Computed values

crystal & space group & method & result \\
\hline
orthorhombic ThNp2F11 & Ibam, orthorhombic & r2SCAN+U & average Bader volume per Th atom 16.9 Å³; average Bader volume per Np atom 17.6 Å³; average Bader volume per F atom 16.1 Å³ \\
hexagonal Ca5(PO4)3Br & P63/m, hexagonal & r²SCAN & average Bader volume per Ca atom 12.1 Å³; average Bader volume per P atom 2.8 Å³; average Bader volume per O atom 15.0 Å³; average Bader volume per Br atom 30.2 Å³ \\
orthorhombic Ta2Mn21C6 & Fmm2, orthorhombic & r²SCAN & average Bader volume per Ta atom 14.8 Å³; average Bader volume per Mn atom 10.7 Å³; average Bader volume per C atom 9.6 Å³ \\
tetragonal CsCu4Se3 & P4/mmm, tetragonal & r²SCAN & average Bader volume per Cs atom 34.4 Å³; average Bader volume per Cu atom 13.8 Å³; average Bader volume per Se atom 26.5 Å³ \\
α-gadolinium metaborate & - & r²SCAN & average Bader volume per Gd atom 13.9 Å³; average Bader volume per B atom 1.4 Å³; average Bader volume per O atom 13.3 Å³ \\
orthorhombic ordered Mg0.375Zn0.625 & Cmmm, orthorhombic & r²SCAN & average Bader volume per Mg atom 6.3 Å³; average Bader volume per Zn atom 22.7 Å³ \\
tetragonal Cr3Pd12Al & P4/mmm, tetragonal & r²SCAN & average Bader volume per Cr atom 10.7 Å³; average Bader volume per Pd atom 16.3 Å³; average Bader volume per Al atom 7.1 Å³ \\
tetragonal Ca2Pd3AgGe4 & P-4m2, tetragonal & r²SCAN & average Bader volume per Ca atom 14.2 Å³; average Bader volume per Pd atom 21.9 Å³; average Bader volume per Ag atom 20.3 Å³; average Bader volume per Ge atom 19.4 Å³ \\
monoclinic Ba2SrYSe4 & P2/m, monoclinic & r2SCAN+rVV10 & average Bader volume per Ba atom 28.1 Å³; average Bader volume per Sr atom 19.1 Å³; average Bader volume per Y atom 16.8 Å³; average Bader volume per Se atom 38.3 Å³ \\
orthorhombic BaIn2Al & Cmcm, orthorhombic & r²SCAN & average Bader volume per Ba atom 30.0 Å³; average Bader volume per In atom 33.4 Å³; average Bader volume per Al atom 21.7 Å³ \\
monoclinic Y2Co2Zn & C2/c, monoclinic & r²SCAN & average Bader volume per Y atom 16.4 Å³; average Bader volume per Co atom 20.2 Å³; average Bader volume per Zn atom 19.9 Å³ \\
tetragonal Mg3MoPt12 & P4/mmm, tetragonal & r²SCAN & average Bader volume per Mg atom 4.9 Å³; average Bader volume per Mo atom 12.0 Å³; average Bader volume per Pt atom 18.0 Å³ \\
CaY4Si3O13 & P63 & r²SCAN & average Bader volume per Ca atom 11.4 Å³; average Bader volume per Y atom 12.5 Å³; average Bader volume per Si atom 2.7 Å³; average Bader volume per O atom 14.4 Å³ \\
orthorhombic PtAu2Al6 & Immm, orthorhombic & r²SCAN & average Bader volume per Pt atom 39.5 Å³; average Bader volume per Au atom 37.5 Å³; average Bader volume per Al atom 7.6 Å³ \\
orthorhombic Y3Pd3Ga8 & Immm, orthorhombic & r²SCAN & average Bader volume per Y atom 15.7 Å³; average Bader volume per Pd atom 19.7 Å³; average Bader volume per Ga atom 18.3 Å³ \\
orthorhombic Y2Sn & Pnma, orthorhombic & r²SCAN & average Bader volume per Y atom 21.2 Å³; average Bader volume per Sn atom 42.5 Å³ \\
MoRuRhPt & Pmmm & r²SCAN & average Bader volume per Mo atom 12.5 Å³; average Bader volume per Ru atom 14.2 Å³; average Bader volume per Rh atom 14.2 Å³; average Bader volume per Pt atom 16.6 Å³ \\
rhombohedral La2MgZn16 & R3m, rhombohedral & r²SCAN & average Bader volume per La atom 22.5 Å³; average Bader volume per Mg atom 6.0 Å³; average Bader volume per Zn atom 16.5 Å³ \\
ScCoRuP2 & I-4m2 & r²SCAN & average Bader volume per Sc atom 10.6 Å³; average Bader volume per Co atom 11.3 Å³; average Bader volume per Ru atom 15.6 Å³; average Bader volume per P atom 15.2 Å³ \\
tetragonal CaAg2V4O12 & P4/nbm, tetragonal & r²SCAN & average Bader volume per Ag atom 18.2 Å³; average Bader volume per Ca atom 11.7 Å³; average Bader volume per V atom 7.5 Å³; average Bader volume per O atom 15.3 Å³ \\
tetragonal Sr2PdSn8 & P4/mmm, tetragonal & r²SCAN & average Bader volume per Sr atom 18.7 Å³; average Bader volume per Pd atom 21.0 Å³; average Bader volume per Sn atom 29.7 Å³ \\
orthorhombic Ta5MnRu6 & Immm, orthorhombic & r²SCAN & average Bader volume per Ta atom 13.3 Å³; average Bader volume per Mn atom 11.1 Å³; average Bader volume per Ru atom 18.0 Å³ \\
rhombohedral SrThN2 & R-3m, rhombohedral & r²SCAN & average Bader volume per Sr atom 18.0 Å³; average Bader volume per Th atom 19.4 Å³; average Bader volume per N atom 17.9 Å³ \\
hexagonal EuCuBi & P63/mmc, hexagonal & r2SCAN+rVV10 & average Bader volume per Eu atom 21.4 Å³; average Bader volume per Cu atom 19.4 Å³; average Bader volume per Bi atom 35.8 Å³ \\
trigonal LaCrSnO6 & P-31c, trigonal & r2SCAN+U & average Bader volume per La atom 19.3 Å³; average Bader volume per Cr atom 6.3 Å³; average Bader volume per Sn atom 9.9 Å³; average Bader volume per O atom 14.1 Å³ \\
La3Mg11 & Immm & r²SCAN & average Bader volume per La atom 31.1 Å³; average Bader volume per Mg atom 25.5 Å³ \\
RbCeTe2 & R-3m & r2SCAN+rVV10 & average Bader volume per Rb atom 30.1 Å³; average Bader volume per Ce atom 23.2 Å³; average Bader volume per Te atom 52.8 Å³ \\
monoclinic H5IO6 & P21/c, monoclinic & r2SCAN+rVV10 & average Bader volume per H atom 1.5 Å³; average Bader volume per I atom 8.4 Å³; average Bader volume per O atom 15.2 Å³ \\
tetragonal ordered PdIn0.5Ga0.5 & P4/mmm, tetragonal & r²SCAN & average Bader volume per Pd atom 17.6 Å³; average Bader volume per In atom 16.9 Å³; average Bader volume per Ga atom 12.0 Å³ \\
hexagonal Sr2CoIn3 & P63/mmc, hexagonal & r²SCAN & average Bader volume per Sr atom 20.9 Å³; average Bader volume per Co atom 22.4 Å³; average Bader volume per In atom 31.1 Å³ \\
Pt3Ag5 & C2/m & r²SCAN & average Bader volume per Pt atom 17.0 Å³; average Bader volume per Ag atom 16.0 Å³ \\
Ba3BiTe2O9 & P-3m1 & r²SCAN & average Bader volume per Ba atom 24.2 Å³; average Bader volume per Bi atom 16.4 Å³; average Bader volume per Te atom 12.0 Å³; average Bader volume per O atom 14.5 Å³ \\